Computed values

* Ti4Hf2GaBiO16 [P2, No. 3]: r²SCAN+rVV10 incompressibility 178 GPa
* Hf3Ge2As4 [Pnma], (121) surface: r²SCAN+rVV10 E_vac − EF 4.24 eV
* Li4(C6H4BO3)(C6H4O3N)3·4H2O [P1]: r²SCAN+D4 magnetization M 0.00 μB per atom
* KBa8Cu3As7O32S [P1, No. 1]: r²SCAN+U atomic volume 17.4 Å3/atom
* ZrY6Te8 [P-1, No. 2]: DFT (r2SCAN) incompressibility 52 GPa
* Co2ZrHfLi2Si2 [P-4m2, No. 115]: TASK theoretical difference between the minimum direct gap and the fundamental gap with the TASK functional 0.24 eV
* AlNbO3 [Cm]: DFT (r2SCAN) shear modulus of elasticity 112 GPa, modulus of elasticity 284 GPa
* Cu2AgO4 [C2/m, No. 12]: r²SCANh atomic volume 11.6 Å3/atom
* Tb19As7Se18 [Cm, No. 8]: r²SCAN+rVV10 atomic volume 27.5 Å3/atom
* Zn3MgTeS3 [Pmn21, No. 31]: r²SCAN+rVV10 magnetization M 0.00 μB per atom
* LuFrO2 [R-3m, No. 166], (10-14) surface: r²SCAN+rVV10 E_surf 0.39 J/m^2
* SnTi2O6 [P321, No. 150]: DFT (r2SCAN) atomic volume 10.8 Å3/atom
* K3AlO3 [C2/m], (11-1) surface: DFT (r2SCAN) E_surf 0.39 J/m^2
* BaLa3Ga4 [Pmmn]: r²SCAN+rVV10 atomic volume 30.2 Å3/atom
* quartz-type germanium(IV) oxide: DFT (r2SCAN) density 4.26 g/cc, energy relative to competing phases 72 meV atom⁻¹, cohesive energy of the solid 4.89 eV per atom [expt.: density 4.23 g/cm³ (trigonal, C8 type), cohesive energy 4.9094 eV per atom (hexagonal, 0 K)]
* Bi6Ba4O19 [I23, No. 197]: DFT (r2SCAN) density 7.24 g/cc, energy relative to competing phases 11 meV atom⁻¹, cohesive energy of the solid 4.23 eV per atom